the reaction CH3OH* → CH3O* + H* on Ru(0001) precovered with 5.9 O per nm², 1.02 nm² cell; harmonic transition-state theory on optB88-vdW//rev-vdW-DF2 (remark: the same calculation in rev-vdW-DF2 missed its lab check on clean surfaces' barriers; any barrier to entering the layer is left out); decadic logarithm of the reactive sticking coefficient at 300 °C in the absence of blocking by the layer -2.4
N2H4* → 2 NH2* on I-precovered Mo(321) (6.3 I/nm²), supercell area of 1.11 nm²; harmonic transition-state theory on optB88-vdW//rev-vdW-DF2 (remark: the same calculation in rev-vdW-DF2 missed its lab check on clean surfaces' barriers; the barrier may be too high, as the path starts above the reactants' lowest state; any barrier to entering the layer is left out); decadic logarithm of the reactive sticking coefficient at 300 °C in the absence of blocking by the layer 0.0
the reaction CH3CH(CH3)OH* → CH3CH(CH3)O* + H* on Rh(111) precovered with 1.9 (MeCp) per nm², 1.57 nm² cell; harmonic transition-state theory on rev-vdW-DF2 (remark: this method missed its lab check on clean surfaces' barriers; any barrier to entering the layer is left out; may be too fast, as any rise to the separated fragments isn't counted); decadic logarithm of the reactive sticking coefficient at 300 °C in the absence of blocking by the layer -1.8